r²SCAN+rVV10 predicts that Cs4S5 [Cm] has a density of 3.59 g/cm³, an energy above competing phases of 42 meV/atom and a cohesive energy of 3.10 eV/atom.

r2SCAN predicts that LaNiSn2 [Cmcm] has a density of 7.67 g/cm³, an energy above competing phases of -25 meV/atom, a cohesive energy of 4.47 eV/atom and a states at Fermi level of 0.47 per eV per atom.

r2SCAN predicts that Ga5La3SrSi [Amm2] has a density of 5.71 g/cm³, an energy above competing phases of 25 meV/atom, a cohesive energy of 3.99 eV/atom and a states at Fermi level of 0.45 per eV per atom.

r2SCAN predicts that GaCu2Ba [R-3m] has a density of 6.17 g/cm³, an energy above competing phases of 5 meV/atom, a cohesive energy of 3.42 eV/atom and a states at Fermi level of 0.45 per eV per atom.

PBE predicts that InNi2Y3 [Amm2] has a density of 6.06 g/cm³, an energy above competing phases of 27 meV/atom, a cohesive energy of 4.52 eV/atom and a states at Fermi level of 0.63 per eV per atom.

r2SCAN predicts that Nb2KS4 [P-6m2] has a density of 3.69 g/cm³, an energy above competing phases of 7 meV/atom, a cohesive energy of 5.09 eV/atom and a states at Fermi level of 0.27 per eV per atom.

r²SCAN+rVV10 predicts that CdTeO4 [P21/c] has a density of 6.78 g/cm³ and a cohesive energy of 3.78 eV/atom.

r2SCAN gives RhOsMoV [P2/m] a density of 12.95 g/cm³, an energy above competing phases of 117 meV/atom, a cohesive energy of 6.14 eV/atom and a states at Fermi level of 0.84 per eV per atom.

r²SCAN+rVV10 predicts that Ir3Li [P-3m1] has a density of 17.49 g/cm³, an energy above competing phases of 191 meV/atom, a cohesive energy of 6.07 eV/atom and a states at Fermi level of 1.08 per eV per atom.

r2SCAN gives AlOCl [Pmmn] a density of 2.85 g/cm³, an energy above competing phases of -1 meV/atom and a cohesive energy of 5.20 eV/atom. Measurements on it find a density of 2.6 g/cm³ (powder, X-ray density, X-ray diffraction).

r²SCAN+D4 gives alpha-GeSe [Pnma] a density of 5.25 g/cm³ and an energy above competing phases of 18 meV/atom. Measurements on GeSe (Pnma) find a density of 5.6 g/cm³ (orthorhombic, 298 K).

r2SCAN predicts that BaLa4Cu5O13 [P4/m] has a density of 7.07 g/cm³, an energy above competing phases of -26 meV/atom, a cohesive energy of 5.51 eV/atom and a states at Fermi level of 0.14 per eV per atom.

r²SCAN+rVV10 predicts that Ga2BaSiTe6 [I222] has a density of 5.07 g/cm³, an energy above competing phases of 36 meV/atom and a cohesive energy of 3.45 eV/atom.

r2SCAN gives TiSc [P4/mmm] a density of 3.60 g/cm³, an energy above competing phases of 126 meV/atom, a cohesive energy of 4.23 eV/atom and a states at Fermi level of 0.55 per eV per atom.

r²SCAN+U predicts that Co3KO6 [P-31m] has a density of 3.98 g/cm³ and an energy above competing phases of 10 meV/atom.

r²SCAN+rVV10 predicts that SnAl5SrCs [P4/nmm] has a density of 3.76 g/cm³, an energy above competing phases of 33 meV/atom, a cohesive energy of 3.35 eV/atom and a states at Fermi level of 0.23 per eV per atom.

r2SCAN predicts that K2PO4 [C2/m] has a density of 2.63 g/cm³, an energy above competing phases of 41 meV/atom and a cohesive energy of 4.58 eV/atom.

r2SCAN predicts that Al6Sc2H [Imm2] has a density of 3.02 g/cm³, a cohesive energy of 3.90 eV/atom and a states at Fermi level of 0.26 per eV per atom.

r2SCAN predicts that NiY [Pm-3m] has a density of 6.41 g/cm³, an energy above competing phases of 62 meV/atom, a cohesive energy of 4.70 eV/atom and a states at Fermi level of 0.65 per eV per atom.

r²SCAN+rVV10 predicts that La4InTe3 [Pm-3m] has a density of 6.41 g/cm³, an energy above competing phases of -11 meV/atom, a cohesive energy of 4.94 eV/atom and a states at Fermi level of 0.34 per eV per atom.

PBE gives AlB2-type YB2 [P6/mmm] a density of 5.06 g/cm³, an energy above competing phases of -4 meV/atom, a cohesive energy of 6.14 eV/atom and a states at Fermi level of 0.32 per eV per atom. Measurements on it find a density of 5.07 g/cm³ (AlB2 type, X-ray density).

r2SCAN predicts that CeNiGe [I41md] has a density of 7.53 g/cm³, an energy above competing phases of 12 meV/atom, a cohesive energy of 4.91 eV/atom and a states at Fermi level of 1.48 per eV per atom.

r²SCAN+rVV10 predicts that NaY2Ru [Fm-3m] has a density of 5.61 g/cm³, an energy above competing phases of 267 meV/atom, a cohesive energy of 4.09 eV/atom and a states at Fermi level of 0.88 per eV per atom.

r2SCAN gives BaSiO3 [R-3m] a density of 5.98 g/cm³, an energy above competing phases of 256 meV/atom and a cohesive energy of 6.03 eV/atom. As measured, BaSiO3 (orthorhombic, P212121) has a density of 4.399 g/cm³ (298 K).

r²SCAN+rVV10 predicts that NiSe2 [P-1] has a density of 6.55 g/cm³, a cohesive energy of 3.69 eV/atom and a states at Fermi level of 0.512 per eV per atom. Experimentally, NiSe2 (cubic, Pa-3) has a density of 6.795 g/cm³ (293 K, X-ray cell volume).

PBE predicts that NiBaP [P63/mmc] has a density of 5.65 g/cm³, a cohesive energy of 4.16 eV/atom and a states at Fermi level of 0.82 per eV per atom.

rev-vdW-DF2 gives 3R-TaSe2 [R3m] a density of 8.53 g/cm³ and a states at Fermi level of 0.89 per eV per atom. Experimentally, it has a density of 8.6 g/cm³ (3R).

r2SCAN predicts that SrIrSi [I41md] has a density of 7.73 g/cm³, an energy above competing phases of 150 meV/atom, a cohesive energy of 5.19 eV/atom and a states at Fermi level of 0.86 per eV per atom.

r²SCAN+rVV10 predicts that InCl [Cmcm] has a density of 4.44 g/cm³, an energy above competing phases of 7 meV/atom and a cohesive energy of 2.98 eV/atom. Experiment gives InCl (Cmcm) a density of 4.18 g/cm³ (red, 298 K). Experiment gives InCl (P213) a cohesive energy of 2.95 eV per atom.

r2SCAN predicts that ZnCs2O2 [P21/c] has a density of 4.95 g/cm³, an energy above competing phases of 40 meV/atom and a cohesive energy of 3.10 eV/atom.

r²SCAN+rVV10 gives Be9Te6Se2Br2 [Pmm2] a density of 4.71 g/cm³, an energy above competing phases of 39 meV/atom and a cohesive energy of 3.70 eV/atom.

r²SCAN+rVV10 gives AgSrSb [P4/nmm] a density of 6.33 g/cm³, an energy above competing phases of 60 meV/atom, a cohesive energy of 3.45 eV/atom and a states at Fermi level of 0.02 per eV per atom.